{"compound": "hydroxylated (010) face of beta-Ga₂O₃, originally bearing 5.8 terminal and 5.8 bridging OH per square nanometer, of which 0.7 per square nanometer are replaced by bromine", "system": "lateral cell area of 1.37 nm²", "method": "r2SCAN+rVV10", "mean Bader charge before the modification (surface Ga bonded to 1 Br of the added atoms) [e]": 2.00, "mean Bader charge after the modification (surface Ga bonded to 1 Br of the added atoms) [e]": 1.89, "mean length of the intact back bonds to O before the modification (surface Ga bonded to 1 Br of the added atoms) [Å]": 1.937, "mean length of the intact back bonds to O after the modification (surface Ga bonded to 1 Br of the added atoms) [Å]": 1.937}
{"compound": "the gas-phase dissociative electron attachment e⁻ + GaMe2(NCO) → GaMe2 + NCO⁻", "method": "PBE0-D3(BJ)//ωB97X-D3(BJ)", "remark": "not checked against measurements", "thermochemical threshold energy at 0 K [eV]": 1.21}
{"compound": "a-HfO₂ slab with 6.7 surface OH per nm²", "system": "bis(ethylcyclopentadienyl)ruthenium adsorbed on a full inhibitor layer of trimethoxy(propyl)silane (bound by Si(nPr)(OMe)3 + H* → SiC5H13O2* + CH4O; 2.5 per nm²), less one molecule per cell,, lateral cell area: 1.19 nm²", "method": "optB88-vdW//r2SCAN+rVV10", "remark": "not checked against measurements; one patch of a glass that a learned potential made", "molecular adsorption energy (negative if bound) [eV]": -1.27}
{"compound": "clean Si₀.₂₅Ge₀.₇₅(001)-(2×1)", "system": "reaction BH3(g) → BH2* + H* (dissociative adsorption) at the two atoms of one dimer (bare Si and bare Si), 2.51 nm² slab cell", "method": "HSE06-D3(BJ)//r2SCAN+rVV10", "remark": "not checked against measurements; one random arrangement of the alloy", "adsorption energy before reaction (negative if bound) [eV]": -2.12, "reaction energy (from the separated reactants to the product) [eV]": -2.02}
{"compound": "amorphous indium gallium zinc oxide with an atomic ratio of In:Ga:Zn = 1:1:2", "system": "O atom (bonded to 2 Ga and 1 Zn at 1.84 to 2.00 Å) (the higher in coupling of 2 such), pristine structure from quench run 5", "method": "HSE06 on r2SCAN geometries", "remark": "such values missed their lab check; a learned potential made the glass", "quadrupole coupling C_Q of ¹⁷O [MHz]": 5.84}
{"compound": "bare copper(111) versus amorphous Ta₂O₅, OH coverage 4.7 nm⁻²", "system": "initial uptake of Hf(NO3)4 with no inhibitor, precursor pressure of 10 Pa", "method": "transition-state theory on optB88-vdW//r2SCAN+rVV10 (no better than guessing on published processes)", "remark": "r2SCAN+rVV10 missed its lab check on sticking probabilities; first steps on ideal surfaces, not a film's selectivity; one patch of a glass that a learned potential made; the slab has a lower form; this approach missed its lab check on selectivity; uptake on Cu(111) may be too high; uptake on Ta2O5 may be too high", "log10 of the uptake rate on Cu(111) over that on Ta2O5 (150 °C)": 0.0, "log10 of the uptake rate on Cu(111) over that on Ta2O5 (250 °C)": 0.0, "log10 of the uptake rate on Cu(111) over that on Ta2O5 (350 °C)": 0.0}
{"compound": "gaseous CH2=C=O", "system": "name: ketene", "method": "ωB97M-V//ωB97X-D3(BJ)", "vertical ionization energy [eV]": 9.74, "adiabatic ionization energy [eV]": 9.55}
{"compound": "fluorine incorporated in place of oxygen in an amorphous Ga-Zn-O network (Ga-to-Zn ratio of 1 to 2)", "system": "at an O site with original Zn–O bond lengths of 1.95, 1.97, 2.00 and 2.02 Å", "method": "HISS", "remark": "a learned potential made the glass; not checked against measurements; one site in one model; includes a lasting rearrangement of the glass", "transition level below conduction band (+1/-1) [eV]": -0.51}
{"compound": "otherwise H-terminated Si(110)", "system": "reaction Si2H6(g) → SiH3* + SiH3* (dissociative adsorption) at two top atoms that surface each other across a trough (bare Si and bare Si), 1.25 nm² slab cell", "method": "HSE06-D3(BJ)//r2SCAN+rVV10", "remark": "not checked against measurements", "adsorption energy before reaction (negative if bound) [eV]": -0.44, "reaction energy (from the separated reactants to the product) [eV]": -2.62}
{"compound": "amorphous InGaZnO₄ surface with OH at an areal density of 6.9 nm⁻²", "system": "C atom (in C2H7InNO; bonded to 3 H and N; one of 2 alike) of the adsorbed product of the step O-In(NMe2)2* + H2O → O-In(NMe2)(OH)* + HNMe2 (earlier: In(NMe2)3 monomer binds at O-H and loses NMe2 as HNMe2), coverage 0.86 × 10¹⁴ cm⁻²", "method": "HSE06 ΔSCF on r2SCAN+rVV10 geometries", "remark": "not checked against measurements; one small patch, and a learned potential made the glass; the surface is metastable, as it has a lower form; the product may have lower forms", "core-level C 1s binding-energy shift (relative to C bonded to 3 H and N in gaseous In(NMe2)3) [eV]": -0.13}
{"compound": "the reaction HCHO* → HCO* + H* on Si-terminated CoSi2(111)", "method": "RPBE//rev-vdW-DF2", "activation barrier from the adsorbed reactant [eV]": 0.63, "energy of the transition state relative to the gas-phase reactant [eV]": 0.11}
{"compound": "amorphous Ga-Zn mixed oxide with a molar Ga-to-Zn ratio of 2:1", "system": "Ga atom (neighbours O at 1.84, 1.88, 1.90 and 1.92 Å; nearest metal Ga at 3.02 Å; 6.54 Å from the defect) at an O vacancy (charge +1; the missing O was bonded to 3 Ga; nearest metals Ga at 1.5 Å, Ga at 2.2 Å, Ga at 2.6 Å, Zn at 3.3 Å and Ga at 3.3 Å)", "method": "r²SCAN", "remark": "a learned potential made the glass; this form is never the stable one in HSE06", "net s spin on the atom (in its PAW sphere) [electrons]": 0.008, "net p spin on the atom (in its PAW sphere) [electrons]": 0.007, "net d spin on the atom (in its PAW sphere) [electrons]": 0.001}
{"compound": "the gas-phase ion-pair formation e⁻ + InMe2(tBu) → InMe2⁻ + tBu⁺ + e⁻", "method": "B2GP-PLYP-D3(BJ)//ωB97X-D3(BJ)", "remark": "not checked against measurements", "thermochemical threshold energy at 0 K [eV]": 7.68}
{"compound": "fluorine incorporated in place of oxygen in an amorphous In-Ga-O network (In-to-Ga ratio of 1 to 1)", "system": "arithmetic mean of 3 sites, each with 2 In and 1 Ga adjacent to the replaced O atom", "method": "HSE", "remark": "a learned potential made the glass; not checked against measurements; some sites trap no further electrons; some of its traps are shallow in r2SCAN, and may ionise in a larger cell", "transition level below conduction band (+1/-1) [eV]": -0.59}
{"compound": "amorphous indium gallium zinc oxide with an atomic ratio of In:Ga:Zn = 3:1:1", "system": "Ga atom (bonded to 4 O; 3.75 Å from the defect) at an O vacancy holding two H (charge +2; as one H on metal and a hydroxyl; the missing O was bonded to 3 In and 1 Ga; nearest metals Ga at 1.7 Å, In at 2.3 Å, In at 2.6 Å, In at 2.9 Å and In at 3.3 Å)", "method": "r²SCAN", "remark": "not checked against measurements; a learned potential made the glass; without the cell's charged background, about 0.2 eV higher per unit of positive charge; with the core hole its sign may differ", "initial-state Ga 1s binding-energy shift (relative to its element's mean in the defect-free film) [eV]": 0.13, "initial-state Ga 1s binding-energy shift (relative to the same atom without the defect) [eV]": 0.00}
{"compound": "polar orthorhombic (Pca21) ZrO2 with Er on 6.25% of the cation sites and compensating vacancies on 1.56% of the O sites", "system": "stress-free, one quasi-random Zr30Er2O63 cell, uniform polarization reversal with oxygen crossing the cation planes, through Pbcm", "method": "HSE06 on r2SCAN+rVV10 geometries", "remark": "not checked against measurements", "switching barrier [meV per formula unit]": 165.3}
{"compound": "bare TiN(100) slab", "system": "MoO2Cl2 adsorbed, lateral cell area: 1.16 nm²", "method": "r2SCAN+rVV10", "change in the cell's dipole moment on adsorption (positive if its positive end points outward) [e Å]": -0.88, "change in work function on adsorption [eV]": 1.34, "zero-point correction to the adsorption energy [eV]": 0.03, "harmonic entropy of adsorption (250 °C, 1 bar) [J/(mol K)]": -207}
{"compound": "Σ67 (776)[1-10] symmetric tilt grain boundary in bcc W", "method": "LAK + Landauer transport", "remark": "the same calculation in r2SCAN missed its lab check", "specific resistance [fΩ m²]": 1.73, "mean electron reflection probability [%]": 56.1, "Landauer conductance per area [×10¹⁵ S/m²]": 0.3236}
{"compound": "CF₃(ads) on Si₀.₅Ge₀.₅(100)-(2×1)-H, with two H per dimer, one on each atom", "system": "coverage 0.82 per nm², reacted: CHF3 (with H from the surface, unbound)", "method": "rev-vdW-DF2//r2SCAN+rVV10", "remark": "not checked against measurements; one random arrangement of the alloy; other products may be lower", "reactive adsorption energy from the gas (negative if exothermic) [eV]": -1.75}
{"compound": "monoclinic (P21/c) ZrO2 with Ga on 6.25% of the cation sites and compensating vacancies on 1.56% of the O sites", "system": "clamped to the polar phase's (001) plane at +2% biaxial strain, in its own lowest orientation, one quasi-random Zr30Ga2O63 cell", "method": "HSE06 on r2SCAN+rVV10 geometries", "remark": "not checked against measurements", "calculated band gap (counting any defect levels) [eV]": 5.25}
{"compound": "the gas-phase protolysis SiF4 + HI → SiF3I + HF", "method": "PW6B95-D3(BJ)//ωB97X-D3(BJ)", "remark": "the same calculation in ωB97M-V missed its lab check on activation energies", "activation enthalpy at 298 K (from separated reactants, singlet path) [kJ/mol]": 171.8}
{"compound": "reaction Ir(C2H4)2Cp(g) + 2 Al(CH3)3(g) → IrAl(s) + AlCp(g) + 7/2 C2H4(g) + 3 CH4(g)", "method": "ωB97M-V with measured sublimation enthalpies and rev-vdW-DF2's formation energy of the solid", "remark": "this method missed its lab check", "reaction enthalpy at 298 K [eV]": -1.27}
{"compound": "gas-phase dissociation ZnMeI → ZnMe + I", "method": "ωB97M-V//ωB97X-D3(BJ)", "remark": "not checked against measurements", "bond dissociation energy at 0 K [eV]": 3.42}
{"compound": "polar orthorhombic (Pca21) Hf0.5Zr0.5O2 with Si on 3.12% of the cation sites", "system": "stress-free, one quasi-random Zr16Hf15SiO64 cell, single domain, axis 1 the long one and 3 along the polarization as counted from fluorite", "method": "LDA", "remark": "not checked against measurements", "piezoelectric constant e33 [C/m²]": -1.45, "piezoelectric constant e31 [C/m²]": -1.18, "piezoelectric constant e32 [C/m²]": -1.48, "piezoelectric constant e15 [C/m²]": -0.12, "piezoelectric constant e24 [C/m²]": 0.77}